DFT results

HSE06 gives the Ta8Ni (110) surface (No. 139) (film thickness 13.5 Å) a work function of 4.9 eV.